{"compound": "wurtzite gallium(III) nitride", "system": "K atom occupying a Ga lattice site, charge 0, spin 1, about Cs symmetry, nucleus: Ga with 4 N at 1.94 to 2.00 Å, 4.95 Å from the atom with the most spin", "method": "r2SCAN on HSE06 geometries", "remark": "the isotropic part lacks core polarization; in a test radical the isotropic part was over 25% off the all-electron value", "isotropic ⁶⁹Ga hyperfine coupling a [MHz]": -4.70, "axial ⁶⁹Ga hyperfine coupling b (A∥ = a + 2b) [MHz]": 0.09}
{"compound": "zinc-blende GaAs", "space_group": "F-43m", "system": "S on As's site next to a vacancy of Ga, charge 0, spin 1, about Cs symmetry, nucleus: Ga with 4 As at 2.46 to 2.48 Å, 4.5 Å from the atom with the most spin, mean of 2 alike", "method": "DD-PBE0 on HSE06 geometries", "remark": "the ground state is unsure; the isotropic part lacks core polarization", "isotropic ⁶⁹Ga hyperfine coupling a [MHz]": 15.7, "axial ⁶⁹Ga hyperfine coupling b (A∥ = a + 2b) [MHz]": 4.73}
{"compound": "zinc-blende GaP", "space_group": "F-43m", "system": "Cd on Ga's site next to interstitial H, charge -1, spin 1/2, about C3v symmetry, nucleus: Ga with 4 P at 2.33 to 2.37 Å, 7.75 Å from the atom with the most spin, mean of 3 alike", "method": "PBEsol on HSE06 geometries", "remark": "this charge is never the stable one; the isotropic part lacks core polarization", "isotropic ⁶⁹Ga hyperfine coupling a [MHz]": 45.1, "axial ⁶⁹Ga hyperfine coupling b (A∥ = a + 2b) [MHz]": 1.50}
{"compound": "wurtzite aluminum nitride", "space_group": "P63mc, hexagonal", "system": "complex of a Ga atom occupying an Al lattice site and a Zn atom occupying an Al lattice site, charge 0, spin 1/2, about Cs symmetry, nucleus: Ga with 4 N at 1.94 to 1.95 Å, part of the defect, 4.9 Å from the atom with the most spin", "method": "r2SCAN on HSE06 geometries", "remark": "the isotropic part lacks core polarization; in a test radical the isotropic part was over 25% off the all-electron value", "isotropic ⁶⁹Ga hyperfine coupling a [MHz]": -15.8, "axial ⁶⁹Ga hyperfine coupling b (A∥ = a + 2b) [MHz]": 3.68}
{"compound": "beta-gallium(III) oxide", "space_group": "C2/m, monoclinic", "system": "complex of a Ti atom occupying a Ga lattice site and the H interstitial, charge +1, spin 1/2, on the Ga site with 6 O at a mean 2.00 Å, about C1 symmetry, nucleus: Ga with 6 O at 1.93 to 2.09 Å, 3.04 Å from the atom with the most spin", "method": "HSE", "remark": "the isotropic part lacks core polarization", "isotropic ⁶⁹Ga hyperfine coupling a [MHz]": 126, "axial ⁶⁹Ga hyperfine coupling b (A∥ = a + 2b) [MHz]": 1.58}
{"compound": "zinc-blende indium(III) phosphide", "space_group": "F-43m, cubic", "system": "Ga atom occupying a P lattice site, charge +3, spin 1/2, about Cs symmetry, nucleus: Ga with 1 P at 2.67 Å and 3 In at 2.78 to 3.02 Å, part of the defect and with the most spin", "method": "r2SCAN on HSE06 geometries", "remark": "this charge is never the stable one; the isotropic part lacks core polarization; in a test radical the isotropic part was over 25% off the all-electron value", "isotropic ⁶⁹Ga hyperfine coupling a [MHz]": -261, "axial ⁶⁹Ga hyperfine coupling b (A∥ = a + 2b) [MHz]": 85.7}
{"compound": "monoclinic zirconium dioxide", "space_group": "P21/c, monoclinic", "system": "Ga atom occupying a Zr lattice site, charge +2, spin 3/2, about C1 symmetry, nucleus: Ga with 5 O at 1.87 to 2.17 Å, part of the defect, 2.17 Å from the atom with the most spin", "method": "DD-PBE0 on HSE06 geometries", "remark": "a lower, rearranged state exists; the isotropic part lacks core polarization", "isotropic ⁶⁹Ga hyperfine coupling a [MHz]": -34.9, "axial ⁶⁹Ga hyperfine coupling b (A∥ = a + 2b) [MHz]": 0.41}
{"compound": "alpha-aluminum oxide", "system": "complex of a Ga atom occupying an Al lattice site and the Cu interstitial, charge +3, spin 1, about C1 symmetry, nucleus: Ga with 6 O at 1.85 to 2.20 Å, part of the defect, 3.78 Å from the atom with the most spin", "method": "DD-PBE0 on HSE06 geometries", "remark": "the isotropic part lacks core polarization", "isotropic ⁶⁹Ga hyperfine coupling a [MHz]": -3.63, "axial ⁶⁹Ga hyperfine coupling b (A∥ = a + 2b) [MHz]": 0.74}